Computed values

wurtzite BeO (P63mc), B on Be's site, net spin 0 μB at charge -1 and 1 μB at charge -2 by HISS (remark: it has rearranged away from the named sites; one charge is never the lowest (negative U); one vibration describes it poorly; such barriers missed their lab check, and real ones can be far lower) → classical electron capture barrier at charge -1 from the configuration coordinate diagram 0.59 eV
TiBr₄ at Al-terminated TiAl(110) (γ phase) precovered by 7.3 Br per nm², simulation cell of 1.37 nm² in the surface plane by RPBE//rev-vdW-DF2 (remark: the same calculation in rev-vdW-DF2 missed its lab check on clean surfaces; the surface itself rearranges; an adsorbed state may be short-lived; the layer has a lower arrangement that the search missed; may include a further rebuilding of the surface) → adsorption energy E_ads (negative = bound) 0.62 eV
amorphous 5:1:6 indium-gallium-zinc oxide, O atom (bonded to 2 In and 1 Zn at 1.93 to 2.13 Å), melt-quench model no. 5, without defects by DFT-r2SCAN (remark: such values missed their lab check; a learned potential made the glass) → NQCC C_Q for ¹⁷O 2.91 MHz, η (EFG) 0.69
interstitial H near the interface of pseudomorphic Si on Si0.75Ge0.25(001), 2.7-Å depth in Si₀.₇₅Ge₀.₂₅ relative to interface 1, 2 Si first neighbours at q = +1 versus 1 at q = -1 by DFT-HSE06 (remark: one site in one model; this method missed its lab check) → isotropic Si-29 hyperfine coupling constant of the atom with the largest spin density, charge state 0 -119.5 MHz